| Formula | Symmetry | System | Functional | Remark | Result | experimental value |
|---|---|---|---|---|---|---|
| AlBa₂Ga₅Mg₂ | C222, #21 | - | r2SCAN | - | ρ 4.883 g/cm^3; ⟨d_NN⟩ 2.850 angstrom; a-axis lattice constant 6.422 angstrom; unit-cell edge length b 11.52 angstrom; c-axis length 6.426 angstrom; average distance between Ga and its 4 nearest neighbours 2.732 angstrom | - |
| La₂Ni₃Si | P6̄m2, #187 | - | PBEsol | - | minimum optical phonon frequency ω_min at the Γ point (imaginary modes negative) 76.95 cm-1; ab-plane electron-phonon resistivity at 300 K 32.55 μΩ cm; ρ_ph(300 K) along c 63.43 μΩ cm; electron-phonon coupling parameter 0.273; 300 K electron mean free path 5.630 nm | - |
| AlN | R3m, #160 | +0.8% uniaxial strain along [0001] | r2SCAN | - | minimum optical phonon frequency ω_min at the Γ point (imaginary modes negative) 144.0 cm-1; average lattice thermal conductivity at 300 K 221.0 W m⁻¹ K⁻¹; phonon thermal conductivity perpendicular to the c-axis at 300 K 245.7 W m⁻¹ K⁻¹; average lattice thermal conductivity of the isotopically pure crystal at 300 K 221.3 W m⁻¹ K⁻¹ | unstrained AlN (P63mc): thermal conductivity = 170 W/(m K) (packaging material), thermal conductivity = 285 W/(m K) (300 K) |
| Al₃As₂AuSe₂ | P4̄m2, #115 | - | PBEsol+U | - | volume 23.4 Å3/atom | - |
| AlN₄Sc₃ | Pm3̄m, #221 | -2.25% uniaxial strain along [001], other dimensions held | r2SCAN | - | calculated bandgap 0.68 eV | - |
| AlAsGa₃Sb₃ | P3m1, #156 | - | HSE12s | - | C33 132.2 GPa; C44 30.17 GPa; ν_VRH 0.241; empirically estimated Vickers hardness 5.510 GPa; aggregate compressional wave velocity V_P 4.576 km/s; shear sound speed (polycrystalline) 2.673 km/s | - |
| AgPdTi₄ | Cmmm, #65 | - | r²SCAN+SOC | - | volume 16.5 Å3/atom | - |
| Al₃Fe₄ | I4/mmm, #139 | - | r2SCAN | - | minimum optical phonon frequency ω_min at the Γ point (imaginary modes negative) 136.9 cm-1 | - |
| Mo | Fddd | - | HSE06 | - | calculated bandgap 0.00 eV | Mo (phase not stated): band gap = 0 eV (a metal, no gap) |
| Ba₂O₄Pt | Cmmm, #65 | - | HSE06 | - | calculated bandgap 1.98 eV | - |
| HgPb₅Se₃Te₃ | P3m1, #156 | - | WC | doubtful: it includes the strain energy of another functional's geometry | enthalpy of formation -0.37 eV per atom | - |
| Si₅Sn | I4̄m2, #119 | +1.2% uniaxial strain along [110] | r²SCANh | - | calculated bandgap 0.89 eV | - |
| AlBN₂ | R3m, #160 | at 6 GPa | HSE06 | - | calculated bandgap 4.19 eV | - |
| Mo₂NiPtTi₈ | I4/mmm, #139 | +1.5% biaxial strain in the (100) plane | AM05 | - | calculated bandgap 0.00 eV | - |
| C₂VW | Pmm2, #25 | - | PBEsol | - | minimum optical phonon frequency ω_min at the Γ point (imaginary modes negative) 212.0 cm-1 | - |
| VRuIr6 | P4/mmm | - | SCAN | - | volume 13.4 Å3/atom | - |
| Hf₂PSiTe₂ | P4̄m2, #115 | - | r²SCAN+D3(BJ) | - | volume 22.0 Å3/atom | - |
| HfK₂O₆W | Fm3̄m, #225 | - | r2SCAN | - | calculated direct band gap 2.480 eV | - |
| HgZn4Se4Te | Imm2 | - | Stillinger-Weber (force field) | - | K_0 65 GPa | - |
| YRu2P2 | I4/mmm | +1.12% shear strain between [100] and [001] | r2SCAN | - | density of states N(E) averaged over approximately E_F ± 0.2 eV 0.357 states/eV per atom; elastic strain energy 0.571 meV per atom; shearing stress (τ) 1.056 GPa | - |
| Ti2As | P-62m | - | r2SCAN | - | enthalpy of formation -0.93 eV per atom | - |
| TlGaCl2F4 | C2/m | - | r2SCAN | - | calculated bandgap 1.64 eV | - |
| FeSi-type AlPd | - | +2% biaxial strain in the (001) plane | PBEsol | - | density of states N(E) averaged over approximately E_F ± 0.2 eV 0.265 states/eV per atom; elastic strain energy 9.394 meV per atom; average of the two in-plane principal stresses (tension taken as positive) 5.178 GPa | - |
| Cu₂InY₂ | Immm, #71 | - | r2SCAN | - | ρ 6.602 g/cm^3; ⟨d_NN⟩ 2.716 angstrom; a-axis lattice constant 4.347 angstrom; unit-cell edge length b 5.800 angstrom; c-axis length 8.375 angstrom; average Cu-site bond length (10 nearest neighbors) 2.938 angstrom | - |
| NbNiRh | I4mm, #107 | - | PET-OMat-S (machine-learned potential) | - | volume 14.5 Å3/atom | - |
| BaMgOPo | P6₃mc, #186 | +1% biaxial strain in the (0001) plane | PET-MAD-S 1.6 (machine-learned potential) | - | minimum optical phonon frequency ω_min at the Γ point (imaginary modes negative) 40.80 cm-1 | - |
| Ir₃Rh₃TaV₂Zn₃ | Imm2, #44 | - | HSE06 | - | calculated bandgap 0.00 eV | - |
| Cd₃HgSTe₃ | R3m, #160 | - | r2SCAN | - | ρ 6.047 g/cm^3; ⟨d_NN⟩ 2.728 angstrom; a-axis lattice constant 4.524 angstrom; c-axis length 44.28 angstrom; average Hg-site bond length (4 nearest neighbors) 2.817 angstrom | - |
| AlBr₆Rb | P1, #1 | - | r2SCAN | - | ρ 3.120 g/cm^3; ⟨d_NN⟩ 2.491 angstrom; a-axis lattice constant 6.395 angstrom; unit-cell edge length b 6.843 angstrom; c-axis length 7.439 angstrom; average Al-site bond length (4 nearest neighbors) 2.314 angstrom | - |
| CuAu-ordered AlAs₂Ga | - | - | r2SCAN | - | volume 22.8 Å3/atom | - |
| CdHg₄Se₂Te₃ | Imm2, #44 | - | r2SCAN | without LO-TO splitting | top zone-centre optical mode 169 cm-1 | - |
| Pt₃V₂ | I4/mmm, #139 | - | PET-OMat-S (machine-learned potential) | without LO-TO splitting | top zone-centre optical mode 285 cm-1 | - |